First-principles data

Calculations on the removal of one surface atom as YCl3(g) on hydroxylated bixbyite Y₂O₃(111) (3.1 bridging OH/nm²) after adsorption of 3.1 HCl/nm² (1.94 nm² cell) with HSE06//r²SCAN+rVV10 (remark: not checked against measurements; a rebuilt layer, which a real surface needn't reach; an upper bound) yield an energy cost of removal at the easiest site found, with any ligands abstracted from the surface of 6.88 eV.
With HSE06 ΔSCF on r²SCAN+rVV10 geometries, we obtain for a C atom (in C2H6In; bonded to 3 H and In; one of 2 alike) of the adsorbed product of the step InMe3 → InMe2* + Me* on clean (110)-oriented InAs surface (coverage 0.64 per nm²) (remark: its lab check passed, but had no case like this; the product may have lower forms) a C 1s binding energy (referenced to the vacuum level of the adsorbate-free surface, calibrated to one measured line) of 288.52 eV.
With B3LYP-D4/C-PCM, we obtain for the attack of aqueous F⁻ on the oxide of SiGe (modeled by the Ge(OH)₃-OSiH₃ cluster) with rupture of the Ge–O bond (2 further explicit waters, etchant at 1 mol/L, associative path) (remark: this method missed its lab check) a Gibbs free energy increase at 25 °C between the two points that define the ωB97M-V barrier of 50.6 kJ/mol.
Calculations on the aqueous equilibrium [HfCl2(H2O)5]²⁺ + Cl⁻ ⇌ [HfCl3(H2O)4]⁺ + H2O with r²SCAN-D4/SMD//B3LYP-D4 with 12 explicit outer waters (remark: the same calculation in ωB97M-V/SMD missed its lab check; the method's mean absolute error on like measurements is 2.9 log units) yield a lg K for complex formation at 25 °C of -3.8.
With r2SCAN, we obtain for Li_i at the C-terminated core of the 90° Shockley partial of a basal-plane dislocation in hexagonal SiC (P6₃mc) (4H polytype, Burgers vector 1/3⟨1-100⟩, line along ⟨11-20⟩, glide plane (0001), core structure: glide set, with the double-period reconstruction, one defect per 12.3 Å of line) (remark: this method missed its lab check in Si) a segregation energy to the dislocation with EF at VBM + 0.48 eV, sign chosen so that positive means attraction of 0.87 eV and a segregation energy to the dislocation with EF at VBM + 2.4 eV, sign chosen so that positive means attraction of 1.50 eV.
Calculations on Cu(P(CH3)3)Cp adsorbed on Al/Cu-terminated θ-CuAl2(101) with rev-vdW-DF2 (remark: a bond is so stretched that an adsorbate may be little more than its pieces; some starts fell apart, so it may be short-lived) yield a zero-point energy change on adsorption (ΔZPE) of -0.01 eV, a Bader charge on the adsorbate (net) of -0.62 e, a work function change upon adsorption at one adsorbate per 1.88 nm² of -0.83 eV and a maximum harmonic vibrational wavenumber of the adsorbate of 3129 cm⁻¹.
Calculations on Ga_Mg-N_O in MgO (charge +1, spin 1/2, about C2v symmetry, nucleus: Ga with 1 N at 1.99 Å and 5 O at 2.02 to 2.06 Å, part of the defect, 1.99 Å from the atom with the most spin) with PBEsol on HSE06 geometries yield a CQ(⁶⁹Ga) of -23.3 MHz and a Voronoi atomic spin population ρ of -0.005 electrons.
With PBEsol, we obtain for Mg diffusion along the Σ11 (113)[1-10] symmetric tilt grain boundary in fcc Rh (remark: the same calculation in r2SCAN missed its lab check) a segregation energy from the energetically most favorable site in bulk rhodium (negative if exothermic) of -0.23 eV.